{"compound": "amorphous InGaZnO4 of low density (5.24 g/cm³)", "system": "Zn atom (bonded to 3 O; 3.21 Å from the defect) at an O vacancy holding two H (charge 0; as two H on metals; the missing O was bonded to 1 In, 1 Ga and 1 Zn; nearest metals Ga at 1.7 Å, Zn at 1.8 Å, In at 2.7 Å, Zn at 2.8 Å and In at 3.5 Å)", "method": "HSE06 on r2SCAN geometries", "remark": "such values missed their lab check; a learned potential made the glass", "⁶⁷Zn quadrupolar coupling constant C_Q [MHz]": 53.0}